DFT results

compound & symmetry & theory & result \\
\hline
barium platinum niobium oxide (Ba$_{2}$Pt$_{3}$NbO$_{12}$) & C2, #5 & r2SCAN & theoretical band gap 0.00 eV \\
intermetallic FePt$_{3}$ & P6$_{3}$/mmc, #194 & r2SCAN & bandgap calculated with spin–orbit coupling (SOC) 0.00 eV \\
iron scandium osmium oxide (Fe$_{2}$ScOsO$_{8}$) & Cmmm, #65 & r²SCAN+U & theoretical direct gap E$_{g}$^dir 0.70 eV; bandgap calculated with spin–orbit coupling (SOC) 0.35 eV \\
Mn6O11F & Amm2 & r²SCAN+U & Mn–O nearest-neighbor distance 1.84 angstrom; Mn–F nearest-neighbor distance 1.96 angstrom \\